Compound & Case & Theory & Nearest-neighbour Pb–S distance [Å] \\
\hline
single Pb atom on free-standing ML 1T-ZrS2 with a top-bottom S vacancy pair at the shortest possible separation & at its adsorption site & r2SCAN+rVV10 & 2.77 \\